Calculated properties

[r2SCAN+D3(BJ)] LiO8 (P-1), substitutional potassium impurity at the lithium site, 1 out of 4: substitution energy = -0.25 eV
[r2SCAN] Ca2Ni3AgSb4 (P-4m2), substitutional gold impurity at the silver site, 1 out of 4: substitution energy = -0.26 eV
[PBEsol] zinc-blende CdSe (F-43m), Ru substituting for Cd, 1 in 16: substitution energy = 3.27 eV
[LDA] Y4C2Te (P21/m), P substituting for Te, 1 in 4 (remark: doubtful: it includes the strain energy of another functional's geometry): substitution energy = -0.21 eV
[HSE06] In6AlN7 (R3m), Ga substituting for Al, 1 in 4: substitution energy = 1.54 eV
[r2SCAN] Ti3Fe4P4 (Immm), substitutional molybdenum impurity at the titanium site (6-fold site), 1 out of 9: substitution energy = 1.65 eV
[HSE06] SnGe11 (P-4m2), substitutional phosphorus impurity at the germanium site (site 1 of 6), 1 out of 44 (remark: doubtful): substitution energy = 0.70 eV
[HSE06] BaIrIn2 (R3m), substitutional tin impurity at the indium site (site 2 of 2), 1 out of 16: substitution energy = -0.42 eV